Calculated properties

crystal & space group & functional & lowest zone-centre optic mode frequency (negative when imaginary) [cm-1] & mean clamped-ion dielectric constant & orientationally averaged refractive index in the long-wavelength limit & double refraction (n$_e$ − n$_o$) \\
\hline
CaCl$_4$Cs$_2$ & I4/mmm, #139 & r2SCAN+D4 & 39.44 & 2.478 & 1.574 & 0.001 \\